Simulation summary

At the r2SCAN+rVV10 level, tetragonal (P42/nmc) HfO2 with Ge on 25% of the cation sites (stress-free, one quasi-random Hf24Ge8O64 cell) (remark: not checked against measurements; the tetragonal cell is distorted, and is tetragonal only on average) shows a calculated electronic band gap (counting any defect levels) of 4.3 eV.
At the r2SCAN level, La-doped wurtzite Al0.83Sc0.17N with La on 2.08% of cation sites (no applied stress, one SQS realization with cell contents Al39Sc8LaN48, uniformly poled (one domain)) (remark: not checked against measurements) shows a piezoelectric tensor element e33 of 1.89 C m⁻², a piezoelectric tensor element e31 of -0.63 C m⁻², a piezoelectric tensor element e15 of -0.34 C m⁻² and a clamped-film piezoelectric coefficient e31,f of -1.45 C m⁻².
At the r2SCAN on r2SCAN+rVV10 geometries level, the adsorbed product of the step O-H* + (O)2TaCl3* → (O)3TaCl2* + HCl (earlier: TaCl5 binds at O-H and loses Cl as HCl, then the grafted group loses Cl as HCl to another O-H) on amorphous SiO2 with 4.1 OH per nm² (coverage 0.69 per nm²) (remark: one small patch, and a learned potential made the glass; the surface is metastable, as it has a lower form; the product may have lower forms) shows a vacuum level (VL) shift due to the adsorbate, referenced to the adsorbate-free surface of 0.13 eV.
At the harmonic transition-state theory on optB88-vdW//rev-vdW-DF2 level, the reaction Ti(N(CH3)2)(Cp)* → Ti(N(CH3)2)* + (Cp)* on Al-terminated Al3Ti(110) (remark: the same calculation in rev-vdW-DF2 missed its lab check on barriers; the program warned about an electronic state) shows a log10 of the rate constant of the forward reaction in s⁻¹ at 200 °C of -9.3, a log10 of the rate constant of the forward reaction in s⁻¹ at 300 °C of -5.3, a log10 of the rate constant of the forward reaction in s⁻¹ at 400 °C of -2.4 and a log10 kb (s⁻¹ per site, unit coverages) at 300 °C of 6.7.